DFT results

| Crystal | Case | Theory | Remark | Result |
|---|---|---|---|---|
| amorphous SiO2 with 4.1 OH per nm², carrying the product of O-H* + MoOCl4 → O-MoOCl3* + HCl | reaction MoOCl3* + H2 → MoHCl3(OH)*, 1.45 nm² cell, gas at 10 Pa | transition-state theory on ωB97M-V//r2SCAN+rVV10 | not checked against measurements; one patch of a glass that a learned potential made; the slab has a lower form; with estimated vibrations | log10 of the rate constant from the adsorbed state in s⁻¹ at 250 °C -13.2 |
| bare Ru(0001) | reaction MoO2Cl2 → MoOCl2* + O* at a full inhibitor layer of trimethoxy(propyl)silane (bound by Si(nPr)(OMe)3 → SiC6H15O3* + ½ H2; 1.9 per nm²), 1.57 nm² cell, gas at 10 Pa | transition-state theory on rev-vdW-DF2//r2SCAN+rVV10 | not checked against measurements; from a constrained structure, not a true saddle; the adsorbed precursor is ionized, so this holds only at about one per cell; the inhibitors move aside, over an unknown barrier; the top may be a constrained point on the way into the layer; with estimated vibrations | log10 of the rate constant from the adsorbed state in s⁻¹ at 400 °C 11.0; log10 of the forward turnover frequency in s⁻¹ at 400 °C, neglecting the reverse reaction 3.6 |
| amorphous HfO2 with 6.7 OH per nm² | reaction Hf(NEtMe)4 → HfC12H32N4(H)* (in which the surface's O-H bond parts, with what it took from the surface in brackets; Hf(NEtMe)4 = tetrakis(ethylmethylamido)hafnium) at a full inhibitor layer of bis(dimethylamino)dimethylsilane (bound by SiMe2(NMe2)2 + H* → SiC4H12N* + C2H7N; 1.7 per nm²), less one molecule per cell,, 1.19 nm² cell, gas at 10 Pa | transition-state theory on optB88-vdW//r2SCAN+rVV10 | not checked against measurements; crowded by its periodic images; one patch of a glass that a learned potential made; with estimated vibrations | log10 of the rate constant from the adsorbed state in s⁻¹ at 250 °C 9.4 |
| amorphous Si3N4 with 4.3 NH2 and 4.3 NH per nm² | reaction Mo(CO)6 → Mo(CO)5* + CO at a full inhibitor layer of acetic acid (bound by AcOH + NH2* → C2H3O2* + NH3; 4.3 per nm²), 1.16 nm² cell, gas at 10 Pa | transition-state theory on ωB97M-V//r2SCAN+rVV10 | not checked against measurements; its edge-sharing tetrahedra may be unusually reactive; one patch of a glass that a learned potential made; the slab has a lower form; with estimated vibrations | log10 of the rate constant from the adsorbed state in s⁻¹ at 250 °C -4.9 |